Calculated properties

Calculations on wz-Al<sub>0.83</sub>Sc<sub>0.17</sub>N with a cation-site Y concentration of 4.17% (stress-free, one quasi-random Al38Sc8Y2N48 cell) with DFT (LDA) yield a longitudinal sound speed along c at open circuit of 9.26 km/s.
Calculations on Si at the Ir(111)/α-quartz SiO<sub>2</sub>(0001) coincidence interface with O-terminated SiO<sub>2</sub> (one solute atom per 0.83 nm², matched at 13:4 surface cells, rotated by 13.9°, SiO2 strained by -0.4% and -0.4%) with RPBE (remark: not checked against measurements; an idealized interface, with no sites tried inside the SiO2; the partner has distorted; a lower, rearranged form isn't counted) yield a segregation energy from a substitutional site in bulk Ir (negative if bound) (most stable site) of -2.73 eV.
Calculations on an O atom (bonded to 2 Ga and 1 Zn; 3.08 Å from the defect) at an O vacancy (charge 0; the missing O was bonded to 2 Ga and 2 Zn; nearest metals Zn at 1.7 Å, Ga at 1.8 Å, Ga at 1.8 Å, Zn at 2.6 Å and Zn at 3.1 Å) in amorphous Ga-Zn-O with Ga:Zn = 1:1 with DFT-r2SCAN (remark: such values missed their lab check; a learned potential made the glass) yield a quadrupole coupling C_Q of ¹⁷O of 4.93 MHz and a field-gradient asymmetry η of 0.77.
With PBEsol + Landauer transport, we obtain for the Σ49 (9-14)[11-2] symmetric tilt grain boundary in bcc Mo (remark: the same calculation in r2SCAN missed its lab check) a specific resistance of 0.817 fΩ m², a mean electron reflection probability of 50.6 % and a Landauer conductance per area of 0.6199 ×10¹⁵ S/m².
Calculations on the Σ31 (7-32)[11-2] symmetric tilt grain boundary in fcc Cu with DFT-PBEsol (remark: the same calculation in r2SCAN missed its lab check; a lower structure may exist; may depend on the cell's size) yield a grain boundary energy of 0.824 J/m².
Calculations on an inhibitor layer of bis(dimethylamino)dimethylsilane (bound by SiMe2(NMe2)2 → SiC6H17N2* + ½ H2) on clean Co(0001) (1.47 nm² cell) with optB88-vdW//r2SCAN+rVV10 (remark: r2SCAN+rVV10 missed its lab check on layers' densities and losses; another form might fill its gaps) yield a reaction energy per added molecule (from 0 to 0.7 per nm²) of -0.88 eV and a reaction energy per added molecule (from 0.7 to 1.4 per nm²) of -0.47 eV.
Calculations on a free pair of neutral lithium and neon atoms (lowest electronic state found, relative to the separate atoms) with scalar-relativistic Hartree-Fock (remark: not checked against measurements) yield an interaction energy (0.25 Å apart) of 483.3 eV, an interaction energy (0.3 Å apart) of 326.1 eV, an interaction energy (0.35 Å apart) of 232.8 eV, an interaction energy (0.4 Å apart) of 175.1 eV, an interaction energy (0.45 Å apart) of 138.2 eV and an interaction energy (0.5 Å apart) of 112.7 eV.
With r2SCAN + Landauer transport, we obtain for Sn solute at the Ir Σ5(210)[001] STGB (fcc) (substituting for Ir, 6.05 solute atoms per nm²) (remark: this method missed its lab check on pure metals' clean boundaries; may not be converged) a specific resistance added to the clean boundary's of 0.497 fΩ m², a specific resistance of 0.952 fΩ m², a mean electron reflection probability of 66.1 % and a Landauer conductance per area of 0.6945 ×10¹⁵ S/m².
With DFT-r2SCAN, we obtain for a Zn atom (with a share of the trapped electrons; neighbours O at 2.02, 2.05 and 2.07 Å; nearest metal Zn at 2.51 Å; 5.13 Å from the defect) at interstitial H (charge -1; as a hydroxyl; nearest metals Zn at 2.5 Å, Zn at 2.6 Å, Zn at 2.7 Å, Ga at 2.8 Å and Ga at 2.8 Å) in amorphous oxide with a metal composition of In:Ga:Zn = 1:3:6 (remark: such values missed their lab check; a learned potential made the glass; metals trap two of the electrons, and in HSE06 such forms are almost never as stable as charge +1) a quadrupole coupling C_Q of ⁶⁷Zn of 17.6 MHz and a field-gradient asymmetry η of 0.56.
Calculations on the second transition state in the aqueous cleavage of the Si-N bond of Si(NH2)3-N(SiH3)2 (a cluster model of silicon nitride) by HF with H3O⁺ (3 further explicit waters, etchant at 1 mol/L, its parts already together, associative path; at this point: 2 H transfers) with ωB97M-V/SMD//B3LYP-D4 yield a Si-N Wiberg bond order (bond to the leaving group) of 0.74, an intrinsic atomic orbital charge on the central Si of 1.71 e and an intrinsic atomic orbital charge on the leaving N of -1.33 e.
With transition-state theory on rev-vdW-DF2//r2SCAN+rVV10, we obtain for the reaction SiH3(g) + Cl* → SiH3Cl(g) (abstraction by a radical) at a surface Ge atom on Cl/Ge(111) (1.25 nm² cell) (remark: r2SCAN+rVV10 missed its lab check on barriers) a log10 of the rate of crossing the barrier in s⁻¹ (from the gas at 1 Torr, per free site, 300 °C) of 4.9, a log10 of the rate of crossing the barrier in s⁻¹ (from the gas at 1 Torr, per free site, 400 °C) of 4.8 and a log10 of the rate of crossing the barrier in s⁻¹ (from the gas at 1 Torr, per free site, 500 °C) of 4.8.
Calculations on the exchange reaction VOCl<sub>3</sub>(g) + BH<sub>3</sub>(g) → VH(O)Cl<sub>2</sub>(g) + BH<sub>2</sub>Cl(g) with PW6B95-D3(BJ)//ωB97X-D3(BJ) (remark: not checked against measurements) yield a reaction enthalpy at 298 K of 32.2 kJ/mol.